First-principles data

Formula & Symmetry & Case & Method & Remark & Result \\
\hline
YLuSi2O7 & C2/m, monoclinic & -1.5% (100) biaxial strain, out-of-plane dimension fixed & GGA-PBEsol & - & electron effective mass 0.49 m_e \\
iridium molybdenum oxide IrMoO5 & Amm2, orthorhombic & under biaxial strain of +1.5% in the (001) plane & GGA-PBE & - & density of states within about 0.2 eV of the Fermi level 0.302 states/eV per atom; mean in-plane stress, positive in tension 7.272 GPa \\
SnSi7C8 & R3m & +0.5% biaxial strain in the (0001) plane & GFN1-xTB (tight binding) & - & electron effective mass 0.72 m_e \\
La2ScTa & Pmm2 & on the lattice of La2ScV & LDA & - & mean distance to the nearest neighbour 3.087 Å; mean distance from the Ta site to its 12 nearest neighbours 3.242 Å \\
Nb3Au & Pm-3n & -2% uniaxial strain along [111] & GGA-PBEsol & - & energy relative to the unstrained cell 2.989 meV/atom; uniaxial stress, positive in tension -2.785 GPa \\
GeSiO4 & C2, monoclinic & -3% [001] uniaxial strain & PBE+D3 & - & energy relative to the unstrained cell 2.924 meV/atom; uniaxial stress, positive in tension -2.086 GPa \\
In3GaAlN5 & Cm & - & MACE-MPA-0 (machine-learned potential) & without LO-TO splitting & highest zone-center phonon 631 cm-1 \\
scandium niobium hydride ScNbH2 & Pmmm, orthorhombic & +2.4% [100] uniaxial strain, lateral dimensions fixed & GGA-PBE & - & density of states within about 0.2 eV of the Fermi level 0.484 states/eV per atom; energy relative to the unstrained cell 4.497 meV/atom; uniaxial stress, positive in tension 5.221 GPa \\